Simulation summary

r2SCAN meta-GGA predicts that Cs2KZrOH5 in I4mm (ε_[100] = +0.5%, uniaxial) has an energy relative to the unstrained cell of 0.049 meV/atom and a uniaxial stress, positive in tension of 0.150 GPa.

DFT (PBEsol) predicts that Ba2LaTaO6 in C2/m (-3% biaxial strain in the (001) plane, other dimensions held) has an energy relative to the unstrained cell of 26.63 meV/atom and a mean in-plane stress, positive in tension of -9.544 GPa.

r2SCAN meta-GGA predicts that Ga3PAs2 in P3m1 (ε_[0001] = +1%, uniaxial) has an energy relative to the unstrained cell of 0.892 meV/atom and a uniaxial stress, positive in tension of 1.525 GPa.

DFT (PBEsol) gives fergusonite LuTaO4 in C2/c (-2.4% isotropic strain within the (001) plane) an energy relative to the unstrained cell of 11.90 meV/atom and a mean in-plane stress, positive in tension of -7.017 GPa.

DFT (PBEsol) gives trirutile-type MgTa2O6 (+3% biaxial strain in (001), no Poisson relaxation) an energy relative to the unstrained cell of 24.26 meV/atom and a mean in-plane stress, positive in tension of 10.57 GPa.

r2SCAN meta-GGA gives ordered Ta0.5Nb0.5Mo4 in Cmmm (+2% biaxial strain in (001), no Poisson relaxation) an energy relative to the unstrained cell of 21.44 meV/atom and a mean in-plane stress, positive in tension of 10.33 GPa.

r2SCAN meta-GGA gives Hg2Zn3S2Te3 in R3m (+1% isotropic strain within the (10-10) plane) an energy relative to the unstrained cell of 1.387 meV/atom and a mean in-plane stress, positive in tension of 0.821 GPa.

rVV10 predicts that SnSb2Te4 in R-3m (ε_[1-100] = -1.5%, uniaxial) has an energy relative to the unstrained cell of 1.176 meV/atom and a uniaxial stress, positive in tension of -0.730 GPa.

PET-MAD-S 1.6 (machine-learned potential) gives SrMgAg2In2 in P-3m1 (strained +4.5% in shear between [1-100] and [0001]) an energy relative to the unstrained cell of 2.001 meV/atom and a shear stress of 0.577 GPa.

rigid-ion Morse (force field) gives SrMg2Ti2O7 in Imm2 (-3% [100] uniaxial strain, lateral dimensions fixed) (remark: doubtful) an energy relative to the unstrained cell of 7.966 meV/atom and a uniaxial stress, positive in tension of -7.917 GPa.

DFT-LDA gives Cu3AgCl4 in I-42m (-0.8% isotropic strain within the (001) plane) an energy relative to the unstrained cell of 0.188 meV/atom and a mean in-plane stress, positive in tension of -0.191 GPa.

r2SCAN meta-GGA predicts that BeCdGe2As4 in I-4 (ε_[001] = +1%, uniaxial) has an energy relative to the unstrained cell of 0.561 meV/atom and a uniaxial stress, positive in tension of 0.797 GPa.

WC predicts that wurtzite SiC (+2.4% isotropic strain within the (11-20) plane) has an energy relative to the unstrained cell of 19.91 meV/atom and a mean in-plane stress, positive in tension of 12.14 GPa.

PET-MAD-S 1.6 (machine-learned potential) gives C15 TiCo2 in Fd-3m (strained +3.6% in shear between [001] and [110]) an energy relative to the unstrained cell of 5.434 meV/atom and a shear stress of 4.080 GPa.

GAM predicts that CuHg2GaSe4 in I-4 (strained +1.5% in shear between [110] and [001]) has an energy relative to the unstrained cell of 0.485 meV/atom and a shear stress of 0.371 GPa.

r2SCAN+D3(BJ)-ATM gives Sr2CuInO3S in P4/nmm (+0.8% isotropic strain within the (001) plane) an energy relative to the unstrained cell of 1.208 meV/atom and a mean in-plane stress, positive in tension of 1.494 GPa.

r2SCAN meta-GGA predicts that CdGaAlSSe3 in P1 (-1% isotropic strain within the (001) plane) has an energy relative to the unstrained cell of 0.702 meV/atom and a mean in-plane stress, positive in tension of -0.451 GPa.

DFT (PBEsol) predicts that SnGeSTe in R3m (+2.4% biaxial strain in the (0001) plane, other dimensions held) has an energy relative to the unstrained cell of 10.10 meV/atom and a mean in-plane stress, positive in tension of 2.689 GPa.

rVV10 predicts that In3Ga2As4Sb in R3m (+2% isotropic strain within the (0001) plane) has an energy relative to the unstrained cell of 6.654 meV/atom and a mean in-plane stress, positive in tension of 1.793 GPa.

PET-OMat-S (machine-learned potential) predicts that SrAuIn2Ge in I4mm (ε_[110] = -0.5%, uniaxial) has an energy relative to the unstrained cell of 0.103 meV/atom and a uniaxial stress, positive in tension of -0.293 GPa.

MACE-MPA-0 (machine-learned potential) gives L12 Ni3In (ε_[110] = -1%, uniaxial) an energy relative to the unstrained cell of 0.830 meV/atom and a uniaxial stress, positive in tension of -2.066 GPa.

DFT (PBEsol) predicts that Al4NAs3 in Amm2 (+3% biaxial strain in the (010) plane) has an energy relative to the unstrained cell of 15.17 meV/atom and a mean in-plane stress, positive in tension of 4.170 GPa.

r2SCAN meta-GGA gives CaCuTeF in P4/nmm (+1.5% isotropic strain within the (001) plane) an energy relative to the unstrained cell of 2.522 meV/atom and a mean in-plane stress, positive in tension of 1.397 GPa.

mBEEF gives TiO2-II (ε_[010] = -1.2%, uniaxial) an energy relative to the unstrained cell of 1.706 meV/atom and a uniaxial stress, positive in tension of -3.005 GPa.